First-principles data

- wurtzite GaN alloyed with Mg and Ta at 33.3% and 16.7% of the cation sites, respectively, zero stress, single Ga24Mg16Ta8N48 SQS, monodomain state: r2SCAN (remark: not checked against measurements) C11 258 GPa, C12 115 GPa, C13 96 GPa, C33 202 GPa, C44 75 GPa
- wurtzite GaN alloyed with Mg and Hf at 8.33% and 8.33% of the cation sites, respectively, zero stress, single Ga40Mg4Hf4N48 SQS, monodomain state: PBEsol (remark: not checked against measurements) C11 305 GPa, C12 128 GPa, C13 102 GPa, C33 304 GPa, C44 81 GPa
- Pca2₁ ZrO2 with 3.12% Zn on cation sites, compensated by vacancies on 1.56% of O sites, biaxially strained (0%) (111) film, one Zr31ZnO63 special quasi-random supercell, monodomain state, direction 1 the long axis and direction 3 the polar axis, with P measured from fluorite: PBEsol (remark: not checked against measurements) C11 337 GPa, C22 357 GPa, C33 357 GPa, C23 122 GPa, C13 106 GPa, C12 132 GPa
- Ge-alloyed polar Pca2₁ Hf0.5Zr0.5O2 with Ge on 6.25% of cation sites, biaxially strained (+1%) (001) film, one Hf15Zr15Ge2O64 special quasi-random supercell, monodomain state, direction 1 the long axis and direction 3 the polar axis, with P measured from fluorite: r2SCAN (remark: not checked against measurements) C11 210 GPa, C22 367 GPa, C33 361 GPa, C23 123 GPa, C13 54 GPa, C12 78 GPa
- w-GaN with Be at 18.8% of the metal sites and charge-balancing vacancies at 6.25% of the N sites, zero stress, single Ga39Be9N45 SQS, monodomain state: PBEsol (remark: not checked against measurements) C11 298 GPa, C12 114 GPa, C13 88 GPa, C33 332 GPa, C44 78 GPa
- Pca2₁ ZrO2 with 6.25% La on cation sites, compensated by vacancies on 1.56% of O sites, unstressed, one Zr30La2O63 special quasi-random structure, single-domain, long axis labelled 1, positive 3 along the polarization relative to the fluorite parent phase: r2SCAN+rVV10 (remark: not checked against measurements) C11 340 GPa, C22 351 GPa, C33 351 GPa, C23 120 GPa, C13 106 GPa, C12 133 GPa
- polar orthorhombic (Pca21) HfO2 with La on 6.25% of the cation sites and Ta on 6.25% of the cation sites, biaxially strained (-2%) (001) film, one Hf28La2Ta2O64 special quasi-random supercell, monodomain state, direction 1 the long axis and direction 3 the polar axis, with P measured from fluorite: r2SCAN (remark: not checked against measurements) C11 432 GPa, C22 414 GPa, C33 418 GPa, C23 156 GPa, C13 140 GPa, C12 190 GPa
- wurtzite Zn0.67Mg0.33O with S on 2.08% of the anion sites, stress-free, one quasi-random Zn32Mg16O47S cell, single domain: LDA (remark: not checked against measurements) C11 210 GPa, C12 126 GPa, C13 112 GPa, C33 202 GPa, C44 42 GPa